DFT results

Within r2SCAN+rVV10, an O atom (in HO2; bonded to O, and to Si of the surface) of reacted O3 (split into OH (with H from the slab, on Si) and HO2 (with H from the slab, on Si)) on α-cristobalite SiO2(101) with 4.9 Si-H per nm² (coverage 0.61 per nm²) (remark: other products may be lower) is found to have a d(O–O) of 1.47 Å, an O–Si bond length to the surface of 1.65 Å and a height h above the top non-H atom of the adsorbate-free slab of 1.5 Å.